Computed values

* Hf2SrBaO6 (P4/mmm, #123), P4/mmm order with 67% unlike pairs: PBEsol energy relative to the P4/mmm order with 33% unlike pairs 2.022 meV/atom